| compound | symmetry | case | theory | remark | result |
|---|---|---|---|---|---|
| Cs2TlVSe4 | I-42m | - | DFT (PBEsol) | doubtful | hole effective mass (harmonic mean over directions) 1.260 m_0 |
| In2Al2BAs3P2 | Cm | - | r2SCAN meta-GGA | doubtful | hole effective mass (harmonic mean over directions) 0.344 m_0 |
| In5GaPAs5 | Cm | - | r2SCAN meta-GGA | doubtful: the gap is so narrow that the bands may be inverted | hole effective mass (harmonic mean over directions) 0.066 m_0 |
| Cs2RbAg3As2 | R-3m | - | r2SCAN meta-GGA | - | hole effective mass (harmonic mean over directions) 1.054 m_0; isotropic shear modulus μ (Hill approximation) 6.05 GPa; Hill-averaged Young's modulus 16.59 GPa; elastic constant C11 32.12 GPa; elastic constant C12 11.88 GPa; elastic constant C13 16.41 GPa |
| BaSr3Sn2O8 | Cm | - | r2SCAN meta-GGA | doubtful | hole effective mass (harmonic mean over directions) 5.104 m_0 |
| Y3In3SeS5 | Cm | - | DFT (PBEsol) | - | hole effective mass (harmonic mean over directions) 0.294 m_0; isotropic shear modulus μ (Hill approximation) 21.29 GPa; Hill-averaged Young's modulus 54.07 GPa; highest zone-center phonon frequency of the computed cell 255.7 1/cm; excess enthalpy over a mechanical mixture of R3m YInSe2 and R3m YInS2 0.370 meV/atom; Poisson's ratio from the Hill-averaged bulk and shear moduli 0.270 |
| K2Sn4Se5S3 | P1 | - | DFT (PBEsol) | doubtful | hole effective mass (harmonic mean over directions) 2.224 m_0 |
| SrB2C2 | I4/mcm | - | HSE06 hybrid DFT | - | hole effective mass (harmonic mean over directions) 0.489 m_0; isotropic shear modulus μ (Hill approximation) 98.41 GPa; Hill-averaged Young's modulus 237.8 GPa; elastic constant C11 390.3 GPa; elastic constant C12 199.5 GPa; elastic constant C13 21.48 GPa |
| Al2SiO5 | Cmcm | - | r2SCAN meta-GGA | - | hole effective mass (harmonic mean over directions) 2.047 m_0 |
| InGaAl2S6 | R3 | - | DFT-LDA | - | hole effective mass (harmonic mean over directions) 0.617 m_0; isotropic shear modulus μ (Hill approximation) 44.79 GPa; Hill-averaged Young's modulus 116.6 GPa; highest zone-center phonon frequency of the computed cell 389.2 1/cm; excess enthalpy over a mechanical mixture of R3c InAlS3 and R3c GaAlS3 4.701 meV/atom; Poisson's ratio from the Hill-averaged bulk and shear moduli 0.302 |
| MgZnGeSiAs4 | I-4 | - | DFT (PBEsol) | - | hole effective mass (harmonic mean over directions) 0.156 m_0; isotropic shear modulus μ (Hill approximation) 31.98 GPa; Hill-averaged Young's modulus 82.45 GPa; elastic constant C11 95.60 GPa; elastic constant C12 49.13 GPa; elastic constant C13 51.73 GPa |
| Tl2MnSnCl6 | R-3 | - | DFT-LDA | not the ground state | hole effective mass (harmonic mean over directions) 0.480 m_0; maximum site-projected spin moment 4.670 μB |
| Ba2Zn2PSbO | P1 | - | DFT (PBEsol) | doubtful: it relaxed to a cell whose proportions differ from the given one's by over 8% | hole effective mass (harmonic mean over directions) 0.232 m_0 |
| Ta2NbVO10 | Pm | - | MVS | - | hole effective mass (harmonic mean over directions) 1.366 m_0 |
| Cd3Zn3S4Se2 | C2 | - | r2SCAN+SOC | - | hole effective mass (harmonic mean over directions) 0.367 m_0 |
| BaMg2N2O8 | P-3 | - | r2SCAN meta-GGA | doubtful | hole effective mass (harmonic mean over directions) 6.163 m_0 |
| Sr2Ca2SbBiO | I4mm | - | vdW-DF3-opt2 | - | hole effective mass (harmonic mean over directions) 0.234 m_0 |
| LaAlTa2O8 | P2 | - | DFT (PBEsol) | doubtful | hole effective mass (harmonic mean over directions) 2.436 m_0 |
| Hf2Ti2SnS10 | C2/m | - | r2SCAN+rVV10+SOC | - | hole effective mass (harmonic mean over directions) 0.734 m_0 |
| Cs2K2HgSb2 | R-3m | - | TM | - | hole effective mass (harmonic mean over directions) 1.273 m_0 |
| In5Ga3Te4Se4 | Cm | atomically thin sheet, 1 layer | r2SCAN+D3(BJ)-ATM | - | hole effective mass (harmonic mean over directions) 0.800 m_0 |
| CsAgTeCl6 | P312 | - | DFT-LDA | doubtful | hole effective mass (harmonic mean over directions) 3.784 m_0 |
| Na2TeI6 | R-3 | - | PBEsol+D3 | - | hole effective mass (harmonic mean over directions) 0.855 m_0; isotropic shear modulus μ (Hill approximation) 8.33 GPa; Hill-averaged Young's modulus 21.47 GPa; elastic constant C11 27.67 GPa; elastic constant C12 8.73 GPa; elastic constant C13 13.48 GPa |
| AlSiTe | R-3m | - | EV93 | - | hole effective mass (harmonic mean over directions) 0.378 m_0 |
| RbBaHgBi | F-43m | - | SCAN | - | hole effective mass (harmonic mean over directions) 0.415 m_0 |
| HgZn4S3Se2 | Imm2 | - | DFT-LDA | - | hole effective mass (harmonic mean over directions) 0.230 m_0 |
| HfZrSe4 | Pc | - | WC | - | hole effective mass (harmonic mean over directions) 0.273 m_0; excess enthalpy over a mechanical mixture of Pca21 ZrSe2 and Pca21 HfSe2 0.652 meV/atom |
| SrSiAs2 | I-42d | - | r2SCAN meta-GGA | - | hole effective mass (harmonic mean over directions) 0.303 m_0 |
| InGaAl8As8Sb2 | Pm | - | optPBE-vdW | - | hole effective mass (harmonic mean over directions) 0.209 m_0; excess enthalpy over a mechanical mixture of R3m InAl4As4Sb and R3m GaAl4As4Sb -0.853 meV/atom |
| SiSbTe3 | R-3 | - | r2SCAN+D3(BJ) | - | hole effective mass (harmonic mean over directions) 0.687 m_0 |
| BiInSb2Te6 | Pm | - | MGGAC | - | hole effective mass (harmonic mean over directions) 0.236 m_0 |
| InSbSeTe2 | R-3m | - | r2SCAN+D3(BJ) | - | hole effective mass (harmonic mean over directions) 0.392 m_0 |